LDA gives In₂GaSb₃ (P3m1) an electronic DOS in a window of about ±0.4 eV centered on the Fermi energy of 0.072 states/eV per atom.

PBEsol gives SrGa4 (I4/mmm) an electronic DOS in a window of about ±0.4 eV centered on the Fermi energy of 0.243 states/eV per atom.

SCAN gives Ni₃IrSi₄ (Pm) an electronic DOS in a window of about ±0.4 eV centered on the Fermi energy of 0.266 states/eV per atom.

PBE gives InGa3PSb3 (R3m) an electronic DOS in a window of about ±0.4 eV centered on the Fermi energy of 0.057 states/eV per atom.

r2SCAN+rVV10 gives a neutral Si interstitial in SnSi5C4Ge2 (P1) (24-atom cell) an electronic DOS in a window of about ±0.4 eV centered on the Fermi energy of 0.112 states/eV per atom.

r2SCAN gives a neutral C vacancy (VC) (next to 6 Nb) in HfNbAlC (P-3m1) (32 atoms/cell) an electronic DOS in a window of about ±0.4 eV centered on the Fermi energy of 0.441 states/eV per atom.

r2SCAN+SOC predicts that RuCuAl₄ (P4/nmm) has an electronic DOS in a window of about ±0.4 eV centered on the Fermi energy of 0.400 states/eV per atom.

PBEsol gives a neutral Hf vacancy (VHf) in a sheet of HfSnS₂Se₂ (36 atoms/cell) (remark: doubtful) an electronic DOS in a window of about ±0.4 eV centered on the Fermi energy of 0.166 states/eV per atom.